Computed values

[r²SCAN+rVV10, from the Fermi surface] monoclinic Nb2O3F3 (C2/c): ⟨ħω_p⟩ = 3.19 eV
[r²SCAN+rVV10] tetragonal Be2GeS4 (I-42m): shear modulus μ = 48 GPa, modulus of elasticity in tension = 116 GPa
[r²SCAN] orthorhombic Ta2HfAs (Cmcm): density = 14.15 g/cm³, energy above the convex hull of competing phases = 26 meV per atom, cohesive energy (E_coh) = 6.85 eV per atom, Fermi-level density of states = 0.41 per eV per atom
[Boltzmann equation in PET-MAD, on a structure that the potential relaxed and DFT didn't] cubic AgSbO3 (F-43m), temperature: 300: direction-averaged lattice thermal conductivity at 300 K from the phonon BTE with a machine-learning interatomic potential = 1.70 W/m-K, lattice contribution to the thermal conductivity at 300 K, maximum over all directions (Boltzmann transport, machine-learnt potential) = 1.70 W/m-K, smallest eigenvalue of κ_lat (ML potential, phonon BTE, T = 300 K) = 1.70 W/m-K, max-to-min anisotropy ratio of the phonon thermal conductivity at 300 K from BTE calculations with a machine-learned force field = 1.00, isotopically pure mean κ_L at 300 K (MLIP, BTE) = 1.71 W/m-K, average phonon linewidth as a percentage of frequency at 300 K from a BTE calculation with a machine learning potential (MLP) = 5.21 %
[HSE06 with spin-orbit coupling where it matters, over all directions] InSiPS (R3m): m_e* = 0.37 m_0
[HSE06] Bi2WO6 (Pca21): theoretical smallest direct band-gap energy E_g,dir = 3.31 eV
[r²SCAN] monoclinic CaTl4O3 (Cc): atomic volume = 25.5 Å³/atom
[r²SCAN] orthorhombic NbScB4 (Immm): shear modulus μ = 248 GPa, modulus of elasticity in tension = 558 GPa
[SCAN] orthorhombic Nb2Tl2O7 (Imma): atomic volume = 13.6 Å³/atom
[r²SCAN] Sc2Ti3O9 (Cmcm): formation energy per atom = -3.50 eV per atom
[r²SCAN] orthorhombic Ga2Zn2O5 (Imm2): formation energy per atom = -1.79 eV per atom
[DD-r²SCANH with spin-orbit coupling] In3GaSeS3 (Pm): theoretical band gap = 2.16 eV
[HSE06] orthorhombic YGeSbTe4 (Pnma): theoretical smallest direct band-gap energy E_g,dir = 0.70 eV
[r²SCANh] Hg5Zn7S12 (I-4): theoretical smallest direct band-gap energy E_g,dir = 1.83 eV, theoretical E_g^SOC = 1.82 eV, density = 5.82 g/cm³, energy above the convex hull of competing phases = 21 meV per atom
[r²SCAN] orthorhombic Nb12Ge3Sb (Cmmm): density = 8.67 g/cm³, cohesive energy (E_coh) = 6.04 eV per atom, Fermi-level density of states = 1.312 per eV per atom
[r²SCAN] orthorhombic BeMgS2 (Pca2_1): theoretical band gap = 4.12 eV
[PBEsol] Fe3CoSi4 (P3), (2-1-11) surface: surface energy per unit area = 2.71 J/m2
[HSE06] CdAl2SiN4 (Pnma): theoretical band gap = 3.90 eV
[HSE06] cubic Mg7Si2Bi2 (Fd-3m) (remark: without spin-orbit coupling): theoretical band gap = 0.30 eV
[r²SCAN] monoclinic ordered Hf0.5Zr2.5N4 (P2_1/m): magnetic moment per atom = 0.00 Bohr magnetons per atom
[r²SCAN] monoclinic IrPt2TeSe5 (Cm): magnetic moment per atom = 0.00 Bohr magnetons per atom
[r²SCAN] hexagonal ordered Sc1.5In0.5N (P6_3/mmc): electrical resistivity due to phonon scattering at 300 K in the direction of highest conductivity (r²SCAN plus any spin-orbit coupling correction) = 12.21 micro-ohm cm, density × phonon-limited electrical resistivity at 300 K = 90.1 μΩ cm g/cm³
[r²SCAN+DMFT at 600 K with a fixed double counting, paramagnetic, with an assumed rate for phonons] tetragonal Mn2B2H (I4_1/amd), double counting: fixed, bands: r2scan, kelvin: 600: DMFT resistivity at 600 K = 104 micro-ohm cm
[r²SCAN] HfZrSb (Pnma), (001) surface: WF = 3.93 eV